Computed values

Within PET-OMat-S (machine-learned potential), L21 AlRh2Mn is found to have a lowest optical phonon frequency at Γ (imaginary shown as negative) of 183.8 cm^-1. Within r2SCAN+SOC, HfZrS3Te (Cm) (+0.75% biaxial strain in the (100) plane) is found to have a calculated minimum direct band gap of 0.322 eV. orthorhombic Ta3N5 (+0.75% biaxial strain parallel to (010)) was studied in r²SCAN, where its strain energy equals 2.022 meV atom⁻¹ and its average in-plane normal stress (+ tensile, − compressive) equals 3.350 GPa. SnGa2Al2As2Se (C2, #5) was studied in optB86b-vdW, where its calculated bandgap energy equals 0.6 eV. Au2BaSb2 (P2_1/m, #11) was studied in GGA-PBEsol, where its lowest optical phonon frequency at Γ (imaginary shown as negative) equals 37.73 cm^-1. Al4Co3Sc (Im-3m, #229) was studied in r²SCAN, where its net spin moment equals 0.2 μB/atom. F (I4/m, #87) was studied in LDA (remark: without LO-TO splitting), where its highest phonon wavenumber at q = 0 (without LO–TO splitting) equals 895 cm^-1. Within r²SCAN, CuRuMgSi (F-43m, #216) is found to have a cell volume per atom of 13 Å3/atom. Sn8Ti3Hf (P422, #89) was studied in PET-OMat-S (machine-learned potential), where its cell volume per atom equals 23 Å3/atom. Within GGA-PBEsol, AlB2-type ScB2 (P6/mmm) is found to have an E_form of -0.9 eV atom⁻¹. In experiments on it, the formation enthalpy is -63.3 kcal/mol (298 K). Within GGA-PBEsol, AlGa3Sr (I4mm, #107) is found to have a bulk elastic modulus of 57 GPa. Within r2SCAN+rVV10, MnNiSe2 (P-4m2) (remark: doubtful: it relaxed to a cell whose proportions differ from the given one's by over 8%) is found to have an E_form of -0.5 eV atom⁻¹. NiAu2ScB (P4/mmm, #123) was studied in GGA-PBEsol, where its E_form equals -0.2 eV atom⁻¹. Within GGA-PBEsol, Ni2RuMo (I-4m2, #119) is found to have a Debye temperature (elastic) of 470.4 K. Al2GaSc2N5 (R-3m, #166) was studied in LMBJ, where its calculated bandgap energy equals 1.7 eV. CdO (I4/m, #87) was studied in HSE, where its length of lattice vector a equals 9.069 Å, its unit cell dimension c equals 3.762 Å, its crystallographic density Dx equals 5.514 g/cm³ and its average nearest-neighbor distance equals 2.122 Å. In the lab, CdO (Fm-3m) shows a density of 8.15 g/cm³ (293 K, crystalline). Within PET-OMat-S (machine-learned potential), Ca3In2As4 (C2/m) is found to have a cell volume per atom of 29 Å3/atom. RbRhS2 (R-3m) was studied in r²SCAN, where its calculated minimum direct band gap equals 1.479 eV. Within r²SCAN, KAuC2 (P42/mmc) is found to have a length of lattice vector a of 5.151 Å, a unit cell dimension c of 7.439 Å, a crystallographic density Dx of 4.376 g/cm³, an average nearest-neighbor distance of 1.917 Å and a mean bond length at the K site for 8-fold coordination of 3.236 Å. Within r²SCAN, In3P2Sb (I-4m2) is found to have a hole effective mass (harmonic mean over directions) of 0.077 m₀. NiTa3 (P4/mmm, #123) was studied in GGA-PBEsol, where its Drude ħω_p (rms average over x, y and z) equals 5.000 eV, its intraband plasma frequency ωp (E ∥ ab) equals 5.370 eV, its c-axis unscreened plasma energy equals 4.163 eV, its direction-averaged resistivity scaling figure of merit (ρ0λ) equals 8.783 10⁻¹⁶ Ω m², its product of resistivity and electron mean free path in the ab plane equals 7.310 10⁻¹⁶ Ω m² and its ρ0λ along c equals 14.71 10⁻¹⁶ Ω m². Ru2Ti2C3N (Cmmm, #65) was studied in HSE, where its electronic density of states near the Fermi level (within about 0.2 eV) equals 0.375 states/eV per atom. Within HISS, Al3Os2Mn (Cmmm, #65) (cell parameters taken from MnFe2Al3) is found to have a net spin moment of 0.0 μB/atom. Within PET-MAD-S 1.6 (machine-learned potential), CsNbCl6 (R-3) (at 2 GPa) (remark: without LO-TO splitting) is found to have a highest phonon wavenumber at q = 0 (without LO–TO splitting) of 366 cm^-1. Zn2SnGeO6 (R3) was studied in SevenNet-0+D3(BJ) (machine-learned potential), where its elastic constant C44 equals 20.59 GPa, its ν (Hill average) equals 0.388, its longitudinal acoustic velocity (polycrystalline average) equals 5.767 km/s, its transverse wave speed cT in a polycrystalline solid equals 2.468 km/s and its Debye temperature (elastic) equals 374.7 K. SnZnBeSiP4 (I-4, #82) was studied in r²SCAN, where its cell volume per atom equals 19 Å3/atom. V2MgBr6 (C2/m, #12) (cell parameters taken from MgV2Cl6) was studied in rVV10, where its net spin moment equals 0.7 μB/atom. Within QSGW, ZnO (F-43m) (+2.4% uniaxial strain along [001], other dimensions held) is found to have a calculated minimum direct band gap of 3.752 eV. When unstrained ZnO (zinc blende, F-43m) is measured, the band gap is 3.27 eV. Within r2SCAN+D3(BJ), Na2SiSeO6 (R3) (on the lattice of Na2SiTeO6) (remark: without LO-TO splitting) is found to have a highest phonon wavenumber at q = 0 (without LO–TO splitting) of 748 cm^-1. Within vdW-DF-cx+SOC, GaTi2B6 (R-3m, #166) is found to have a calculated bandgap energy of 0.0 eV. LaYSe4 (C2/m) was studied in GGA-PBEsol, where its average high-frequency dielectric constant equals 8.770 and its polarization-averaged long-wavelength refractive index equals 2.961. Within HSE, CsCl-type RuV (uniaxial [111] strain of +4.5%, laterally clamped) is found to have an electronic density of states near the Fermi level (within about 0.2 eV) of 1.217 states/eV per atom, an average vF of 3.901 10⁵ m/s, a strain energy of 25.55 meV atom⁻¹ and a uniaxial normal stress (compression negative) of 13.93 GPa.